{"formula": "MgGe0.375Si0.625As2", "sg": "I-42d, no. 122", "case": "random solid solution", "xc": "HSE06", "calculated band gap [eV]": 1.8}
{"formula": "rutile ZnF2", "sg": "P42/mnm, no. 136", "case": "vacancy on the F sublattice", "xc": "r2SCAN with HSE06 band edges", "emission width at 300 K (hole capture at charge -1) [eV]": 0.80}